DFT results

According to rev-vdW-DF2, K$_{2}$GeAs$_{2}$ in Ibam has a magnetization M of 0.00 μ_B/atom.
At the hybrid DFT (HSE06) level, ZrSn$_{3}$O$_{8}$ in P$\bar{4}$2$_{1}$m shows a calculated energy gap of 3.10 eV.